Computed values

DFT (PBEsol) gives ordered Ge0.25Si0.75 (space group P-3m1) (remark: doubtful: the gap is so narrow that the bands may be inverted) an effective mass of electrons of 0.28 m_0.
DFT-LDA predicts that SrRuO4F (space group C2/m) has a magnetic moment per atom of 0.14 μ_B/atom.
HSE06 hybrid DFT gives ordered MgZr0.5Ti0.5 (space group P4mm) a lowest zone-center optical phonon frequency (negative if imaginary) of 119.4 cm-1.
AM05 gives Pt2SnY (space group Fm-3m) a heat of formation of -0.88 eV atom⁻¹.
PET-OMAD-S (machine-learned potential) gives Al2B2GaP5 (space group Cm) (ε_[010] = +4.5%, uniaxial) (remark: without LO-TO splitting) a highest-frequency Γ mode without LO–TO splitting of 687 cm-1.
HSE06 hybrid DFT gives I6MgRbSb (space group P312) a volume of 46.9 Å³/atom.
r²SCAN+rVV10 gives IrTa7 (space group I4/mmm) a density of states within about 0.2 eV of the Fermi energy of 0.666 states/eV per atom.
DFT (PBEsol) gives AuInMg2 (space group P4/mmm) a density of states within about 0.2 eV of the Fermi energy of 0.327 states/eV per atom, a mean Fermi speed of 12.02 10⁵ m/s, a Voigt–Reuss–Hill shear modulus of 18.81 GPa, a VRH Young's modulus of 51.62 GPa, a C11 of 106.1 GPa and a C12 of 29.53 GPa.